GGA-PBEsol run on Sc4SiPS2, (100)-oriented slab, around 10 Å in thickness (remark: doubtful) finished: electronic density of states near the Fermi level (within about 0.2 eV) = 0.286 states/eV per atom
optB88-vdW run on monoclinic Zr3Au2Zn4 [#12] (remark: doubtful: it includes the strain energy of another functional's geometry) finished: formation energy from the elements = -0.41 eV per atom
HSE run on rhombohedral CdAlSbS [#160], (11-20) surface plane, 6.4 Å thin film finished: theoretical lowest direct bandgap = 1.769 eV
GGA-PBEsol run on tetragonal SrIr2Si2 [#139] finished: C33 = 159.6 GPa, C44 = 93.96 GPa, VRH Poisson's ratio = 0.203, longitudinal sound velocity v_l (polycrystalline) = 5.009 km s⁻¹, polycrystalline transverse sound velocity = 3.057 km s⁻¹, Θ_D (elastic) = 387.9 K
GGA-PBEsol run on D022 VPd3 [I4/mmm], (100) surface, 7.6 Å film (remark: not the ground state) finished: γ_surf = 2.22 J m-2
r²SCAN run on monoclinic Mg3Y4Ru2 [#10], neutral Ru on the Mg site (10-fold site), calculated in a cell of 36 atoms finished: average nearest-neighbor outward relaxation at the defect site = -0.143 angstrom, largest displacement of a host atom = 0.305 angstrom
r²SCAN run on monoclinic Pt9Ag5Au [#8] finished: electronic density of states near the Fermi level (within about 0.4 eV) = 0.776 states/eV per atom
HISS run on monoclinic SrCuCrS3 [#11], F at the S position (next to 3 Cr), 8.33% F substitution finished: theoretical widest DOS gap near the Fermi level E_F = 1.111 eV, theoretical energy of the lowest unoccupied state relative to the highest occupied state = 0.330 eV, total spin magnetic moment of the cell = 13 μB, largest local spin magnetic moment μ_spin = 3.388 μB
GGA-PBEsol run on double perovskite Ba2MgMoO6, Cl at the O position, sublattice concentration 1/24 (remark: doubtful) finished: total spin magnetic moment of the cell = 0.319 μB, largest local spin magnetic moment μ_spin = 0.084 μB
vdW-DF2 run on SrAu2SiSe4 [I222], (010) surface, 19.3 Å film finished: VBM depth below vacuum = 5.73 eV
rVV10 run on trigonal WMo2VS8 [#156], Br at the S position (site 4 of 8), sublattice concentration 1/24 finished: electronic density of states near the Fermi level (within about 0.4 eV) = 0.182 states/eV per atom, spin polarization near the Fermi level = -20.36 %, total spin magnetic moment of the cell = 1.31 μB, largest local spin magnetic moment μ_spin = 0.393 μB
r²SCAN run on orthorhombic BaIr2Sn2 [#67] finished: lattice parameter along the a axis = 6.492 angstrom, cell parameter along the b axis = 6.503 angstrom, c-axis lattice parameter = 11.02 angstrom